Computed values

1. YCBr in C2/m: r²SCAN+rVV10 imaginary part of the interband dielectric function at 3 eV 2.0, imaginary part of the interband dielectric function at 5 eV 1.5
2. Sr2NiAuP2 in P-6m2: DFT-r2SCAN imaginary part of the interband dielectric function at 3 eV 5.9, imaginary part of the interband dielectric function at 5 eV 5.9
3. Mg5Au4Al4 in I4/m: DFT-r2SCAN imaginary part of the interband dielectric function at 3 eV 8.3, imaginary part of the interband dielectric function at 5 eV 2.1
4. Mg2Ni2Ga in C2/c: DFT-r2SCAN imaginary part of the interband dielectric function at 0.5 eV 89, imaginary part of the interband dielectric function at 0.75 eV 66, imaginary part of the interband dielectric function at 1 eV 33, imaginary part of the interband dielectric function at 1.25 eV 27, imaginary part of the interband dielectric function at 1.5 eV 28, imaginary part of the interband dielectric function at 2 eV 17
5. Mg2Pd5Al in Pbam: DFT-r2SCAN imaginary part of the interband dielectric function at 0.5 eV 35, imaginary part of the interband dielectric function at 0.75 eV 31, imaginary part of the interband dielectric function at 1 eV 43, imaginary part of the interband dielectric function at 1.25 eV 45, imaginary part of the interband dielectric function at 1.5 eV 38, imaginary part of the interband dielectric function at 2 eV 17
6. YPt8Ag3 in R3m: DFT-r2SCAN imaginary part of the interband dielectric function at 0.5 eV 111, imaginary part of the interband dielectric function at 0.75 eV 63, imaginary part of the interband dielectric function at 1 eV 47, imaginary part of the interband dielectric function at 1.25 eV 35, imaginary part of the interband dielectric function at 1.5 eV 26, imaginary part of the interband dielectric function at 2 eV 18
7. Ce2PaO6 in Immm: DFT-r2SCAN imaginary part of the interband dielectric function at 3 eV 0.19, imaginary part of the interband dielectric function at 5 eV 4.3
8. ZrNi6Zn6 in Immm: DFT-r2SCAN imaginary part of the interband dielectric function at 3 eV 12, imaginary part of the interband dielectric function at 5 eV 6.8